First-principles data

monoclinic hafnia (P2_1/c), interstitial O paired with a S-for-O substitution by PBE0 → pair binding energy (energy cost of separating the pair) for (S_O-O_i)[−2] formed from S_O[0] + O_i[−2] 0.57 eV